Computed values

Formula & Space group & System & Method & E$_{vac}$ − E$_{VBM}$ [eV] \\
\hline
Ag$_{3}$In$_{2}$BiO$_{6}$ & C2/m, No. 12 & (0 1 0) surface plane, 15.3 Å thick layer & HSEsol & 5.61 \\